BaCrSeO<sub>6</sub> (space group C2, no. 5) was studied in PBEsol+SOC, where its largest atomic spin magnetic moment equals 1.854 μB and its largest orbital moment magnitude on any atom equals 0.035 μB.
Within PET-OMat-S (machine-learned potential), Eu<sub>2</sub>MgZnAl<sub>6</sub> (space group C222, no. 21) is found to have a heat of formation of -0.28 eV/atom.
Within r2SCAN, Ga<sub>3</sub>Al<sub>2</sub>P<sub>4</sub>Sb (space group Cm, no. 8) is found to have an atomic volume of 21.9 Å³/atom.
Within HSE06, Ca<sub>2</sub>SnTe<sub>3</sub>(11-20) surface (space group P-3m1, no. 164) (film thickness 13.4 Å) is found to have a computed direct band gap of 1.821 eV.